Computed values

1. BeAs2 [C2/c], at 4 GPa: DFT (r2SCAN) hole eff. mass (directional harmonic avg.) 0.193 m_e
2. Pd5Al3 [Cmmm]: EAM (force field) (remark: doubtful: it relaxed to a cell whose proportions differ from the given one's by over 8%) lowest ω_opt(Γ) (< 0 if imaginary) 76.38 cm^-1
3. C13H6S12 [P-1]: rVV10 hole eff. mass (directional harmonic avg.) 1.166 m_e
4. Mg2V3O8 [C2/m]: hybrid DFT (HSE06) maximum local spin moment 0.983 μ_B
5. Ru2RhNi2Ti5 [R-3m]: r²SCAN-L (remark: doubtful: it includes the strain energy of another functional's geometry) ΔEf -0.58 eV per atom
6. BaSrZnP2 [Cmc2_1]: DFT (PBEsol) electron effective mass m* 0.33 m_e
7. Zn3FeS4 [I-42m]: DFT (PBEsol) transverse acoustic velocity vT in polycrystalline form 2.725 km s⁻¹, θD^el 340.8 K
8. K3RbCl8F4 [I4/mmm]: hybrid DFT (HSE06) calculated electronic band gap 4.16 eV
9. Pd4Mg3Al [P4/mmm], P4/mmm-ordered, unlike-pair fraction 50%: DFT (r2SCAN) density of states within about 0.4 eV of the Fermi energy 0.352 states/eV per atom, E − E(Im-3m ordering) -3.069 meV atom⁻¹
10. SrCu4Sn2 [I4/mcm], +2.4% biaxial strain parallel to (001): hybrid DFT (HSE06) volume per atom 19.7 A^3/atom
11. PbGe3SSe3 [Cm], under uniaxial strain of -0.75% in the [010] direction: vdW-DF2 strain energy 0.216 meV atom⁻¹, σ_uniaxial (tensile > 0) -0.318 GPa
12. Cs6RbKAg4P4 [Cm]: DFT-LDA (remark: doubtful) electron effective mass m* 0.38 m_e
13. Co4ZnAl3 [P4/mmm]: BEEF-vdW density of states within about 0.2 eV of the Fermi energy 0.341 states/eV per atom
14. Zn4ScAlO7 [P6_3/mmc]: rSCAN calculated electronic band gap 2.41 eV
15. HfW2Si2C5 [R3m]: PET-OMAD-S (machine-learned potential) ΔEf 0.24 eV per atom
16. CmS2 [P2_1/m], +1.6% axial strain along [001] at fixed cross-section: PBEsol+D4 maximum local spin moment 6.516 μ_B, strain energy 2.487 meV atom⁻¹, σ_uniaxial (tensile > 0) 2.630 GPa